First-principles data

crystal & system & theory & remark & result \\
\hline
gaseous MoOCl2 & partial pressure 10 Pa in 100 Pa of N$_{2}$ & unimolecular rate theory on CCSD(T)//PBE0-D3(BJ) & the same calculation in ωB97M-V missed its lab check on main-group rates & log10(k$_{max}$ / s⁻¹) for total one-step unimolecular decomposition at 100 °C, with k$_{max}$ an upper bound -44.1; log10(k$_{max}$ / s⁻¹) for total one-step unimolecular decomposition at 200 °C, with k$_{max}$ an upper bound -32.1; log10(k$_{max}$ / s⁻¹) for total one-step unimolecular decomposition at 300 °C, with k$_{max}$ an upper bound -24.4; log10(k$_{max}$ / s⁻¹) for total one-step unimolecular decomposition at 400 °C, with k$_{max}$ an upper bound -19.0 \\
gaseous NbI5 & 10 Pa in 100 Pa of N2 & unimolecular rate theory on PBE0-D3(BJ) & the same calculation in ωB97M-V missed its lab check on main-group rates & log10(k$_{max}$ / s⁻¹) for total one-step unimolecular decomposition at 100 °C, with k$_{max}$ an upper bound -2.2; log10(k$_{max}$ / s⁻¹) for total one-step unimolecular decomposition at 200 °C, with k$_{max}$ an upper bound 0.9; log10(k$_{max}$ / s⁻¹) for total one-step unimolecular decomposition at 300 °C, with k$_{max}$ an upper bound 2.7; log10(k$_{max}$ / s⁻¹) for total one-step unimolecular decomposition at 400 °C, with k$_{max}$ an upper bound 3.9; lower bound on the temperature at which the total one-step unimolecular decomposition rate reaches 0.01 s⁻¹ 105 °C \\
gaseous RhF5 & partial pressure 10 Pa in 100 Pa of N$_{2}$ & unimolecular rate theory on r2SCAN-D4//PBE0-D3(BJ) & the same calculation in ωB97M-V missed its lab check on main-group rates & log10(k$_{max}$ / s⁻¹) for total one-step unimolecular decomposition at 100 °C, with k$_{max}$ an upper bound -9.2; log10(k$_{max}$ / s⁻¹) for total one-step unimolecular decomposition at 200 °C, with k$_{max}$ an upper bound -4.3; log10(k$_{max}$ / s⁻¹) for total one-step unimolecular decomposition at 300 °C, with k$_{max}$ an upper bound -1.3; log10(k$_{max}$ / s⁻¹) for total one-step unimolecular decomposition at 400 °C, with k$_{max}$ an upper bound 0.7; lower bound on the temperature at which the total one-step unimolecular decomposition rate reaches 0.01 s⁻¹ 275 °C \\
gaseous Ru(C2H5)Cp(CO)2 & partial pressure 10 Pa in 100 Pa of N$_{2}$ & unimolecular rate theory on r2SCAN-D4//PBE0-D3(BJ) & the same calculation in ωB97M-V missed its lab check on main-group rates & log10(k$_{max}$ / s⁻¹) for total one-step unimolecular decomposition at 100 °C, with k$_{max}$ an upper bound -6.5; log10(k$_{max}$ / s⁻¹) for total one-step unimolecular decomposition at 200 °C, with k$_{max}$ an upper bound -1.3; log10(k$_{max}$ / s⁻¹) for total one-step unimolecular decomposition at 300 °C, with k$_{max}$ an upper bound 2.2; log10(k$_{max}$ / s⁻¹) for total one-step unimolecular decomposition at 400 °C, with k$_{max}$ an upper bound 4.6; lower bound on the temperature at which the total one-step unimolecular decomposition rate reaches 0.01 s⁻¹ 185 °C \\